With LDA, we obtain for Ti2W2CN [I-4m2] (remark: doubtful: it includes the strain energy of another functional's geometry) an E_form of -0.73 eV/atom.